* rock-salt InAs, niobium on the indium site, 1 in 16: DFT-HSE06 density of states within about 0.4 eV of the Fermi energy 0.385 states/eV per atom
* LaCoC₂(010) surface (Cc), 13.5 Å film: MACE-MPA-0 (machine-learned potential) surface energy σ 1.29 J/m²
* Ti3FeS6 (P-31c), neutral Fe-on-Ti antisite (site 1 of 2), 40-atom cell: DFT-r2SCAN density of states within about 0.4 eV of the Fermi energy 0.464 states/eV per atom, spin polarisation of the electronic states near the Fermi level -47.23 %, net spin magnetisation per cell 19.64 Bohr magnetons, maximum site-projected spin moment 3.518 Bohr magnetons
* HfPd4Zn5 (P4/mmm), (101) surface, 12.1 Å film: HSE12 (remark: doubtful: it includes the strain energy of another functional's geometry) surface energy σ 1.60 J/m²
* PbO₂ (Pnma), platinum on the lead site, 1 in 8: r²SCAN+SOC (remark: doubtful: it includes the strain energy of another functional's geometry) energy of substitution 0.64 eV
* BaSr₃Zn₂(110) surface (C2/m), 8.6 Å film: DFT-HSE06 (remark: doubtful: it includes the strain energy of another functional's geometry) surface energy σ 0.48 J/m²
* Cs₂AcYS₄ (P2/m), bromine on the sulfur site (next to 2 Ac and 1 Y), 1 in 16: DFT-HSE06 calculated widest band gap in the vicinity of the Fermi level 3.197 eV, calculated energy gap between occupied and unoccupied states 0.000 eV
* MgScGa(101̄0) surface (P6₃/mmc), 12.3 Å film: r²SCAN+SOC work function 3.89 eV
* NiGe(001) surface (P4/nmm), 14.4 Å film: PET-OMat-S (machine-learned potential) surface energy σ 1.00 J/m²
* MnCo₄Ni₈(100) surface (C2/m), 7.8 Å film: DFT-r2SCAN surface energy σ 2.67 J/m²
* MgSc₂SnO₆ (P3̄m1): DFT-PBEsol bulk modulus B0 124 GPa
* Ti₂Se₃(101̄1) surface (R3̄c), 5.2 Å film: HSEsol calculated energy gap 0.72 eV
* PtNi₄Cu₄(100) surface (I4/mmm), 7.6 Å film: DFT (LDA) work function 4.38 eV
* hexagonal Pd₂Ge (P6̄2m), aluminum on the palladium site (4-fold site), 5.56% Al: DFT-r2SCAN length of lattice vector a 6.834 Å, c 3.366 Å, average bond length at the dopant site (4 nearest neighbors) 2.626 Å, volume change per atom 0.538 %
* CaAlAsO(112̄0) surface (P6₃mc), 5.8 Å film: DFT (LDA) (remark: doubtful: it includes the strain energy of another functional's geometry) surface energy σ 1.01 J/m²
* Pd₄Ni₂Si₅Ge₃ (Cm): DFT-PBEsol density of states within about 0.4 eV of the Fermi energy 0.337 states/eV per atom
* Y₃ScC₂Se₂ (P3m1): DFT-PBEsol lowest Γ-point phonon frequency excluding acoustic modes (imaginary reported as negative) 75.00 cm-1
* Sc₃Zr₂N₄(101̄1) surface (R3̄m), 8.3 Å film: DFT-PBEsol density of states within about 0.2 eV of the Fermi energy 0.622 states/eV per atom
* Sb₂STe₂ (Cm): r²SCANh (remark: doubtful) calculated widest band gap in the vicinity of the Fermi level 0.267 eV, calculated energy gap between occupied and unoccupied states 0.267 eV
* PdAuSnBi (P3m1), neutral palladium-site vacancy, 36-atom cell: DFT-r2SCAN average outward movement of the atoms coordinating the defect site -0.042 Å, maximum host-atom displacement Δr_max 0.216 Å
* CaMg₈Pd₄ (C2/m), silver on the palladium site, 1 in 8: DFT-HSE06 (remark: doubtful: it includes the strain energy of another functional's geometry) energy of substitution 1.34 eV
* Hf₃PTe₃ (P2₁/m), neutral hafnium-site vacancy (12-fold site), 28-atom cell, from the pure elements: DFT-r2SCAN energy of formation 2.84 eV
* InSbSe₂(101̄0) surface (R3̄m), 9.6 Å film: DFT (LDA) (remark: doubtful: it includes the strain energy of another functional's geometry) surface energy σ 0.46 J/m²
* NbPt₁₂Zn₃ (P4/mmm): DFT-r2SCAN length of lattice vector a 3.921 Å, c 15.60 Å